Simulation summary

With r²SCAN + SOC, we obtain for triclinic C9H9N3O5 [P-1, #2] a spin-splitting energy ΔE (VB) of 0.00 meV, a k-linear spin-splitting coefficient of the valence band of 0.00 eV Å, a spin splitting Δ_CB of 0.00 meV and a k-linear conduction-band spin-splitting coefficient of 0.00 eV Å.

With r²SCAN + SOC, we obtain for tetragonal LaAuOTe [P4/nmm, #129] a spin-splitting energy ΔE (VB) of 0.00 meV, a k-linear spin-splitting coefficient of the valence band of 0.00 eV Å, a spin splitting Δ_CB of 0.00 meV and a k-linear conduction-band spin-splitting coefficient of 0.00 eV Å.

Calculations on rhombohedral Rb2K2ZnP2 [R-3m, #166] with r²SCAN + SOC yield a spin-splitting energy ΔE (VB) of 0.00 meV, a k-linear spin-splitting coefficient of the valence band of 0.00 eV Å, a spin splitting Δ_CB of 0.00 meV and a k-linear conduction-band spin-splitting coefficient of 0.00 eV Å.

Calculations on BiMg2ScO6 [R3] with r²SCAN + SOC yield a spin-splitting energy ΔE (VB) of 9 meV and a spin splitting Δ_CB of 0.00 meV.